First-principles data

According to r²SCAN+rVV10, Fe4PtNi [P6/mmm] has a density of states within about 0.2 eV of the Fermi level of 1.013 states/eV per atom, a spin polarisation near the Fermi level of -75.01 % and a largest spin moment on one atom of 2.857 μB. According to LAK, HfTaGe [P4/nmm] (at 2.5 GPa) has a density of states within about 0.2 eV of the Fermi level of 0.319 states/eV per atom. According to r²SCAN+SOC, GaInLu4N2 [P-6m2] has a density of states within about 0.2 eV of the Fermi level of 0.439 states/eV per atom. At the AM05+SOC level, Sn3Ge2Si3 [P3m1] (at 3 GPa) shows a density of states within about 0.2 eV of the Fermi level of 0.186 states/eV per atom. At the TPSS level, Cu2Ag2Rh3 [I4mm] shows a density of states within about 0.2 eV of the Fermi level of 0.976 states/eV per atom. At the r²SCAN+D3(BJ) level, TaW2S6 [Cm] (-0.8% uniaxial strain along [010]) shows a density of states within about 0.2 eV of the Fermi level of 0.294 states/eV per atom, an energy relative to the unstrained cell of 0.918 meV/atom and a uniaxial stress, positive in tension of -1.854 GPa. At the PBEsol level, Pd3Cu5Ni [Imm2] shows a density of states within about 0.2 eV of the Fermi level of 0.659 states/eV per atom. At the LDA level, AlZr3Te [Cmcm] shows a density of states within about 0.2 eV of the Fermi level of 0.764 states/eV per atom. At the SG4 level, Ir8Hf [I4/mmm] shows a density of states within about 0.2 eV of the Fermi level of 1.075 states/eV per atom. At the r2SCAN level, NbV4 [R-3m] shows a density of states within about 0.2 eV of the Fermi level of 1.628 states/eV per atom. At the PBEsol+SOC level, InZn2MnN [P4/mmm] shows a density of states within about 0.2 eV of the Fermi level of 0.430 states/eV per atom, a largest spin moment on one atom of 3.145 μB and a largest orbital moment on one atom, in size of 0.049 μB. According to r2SCAN, SrNiPtSn2 [P4/nmm] has a density of states within about 0.2 eV of the Fermi level of 0.529 states/eV per atom.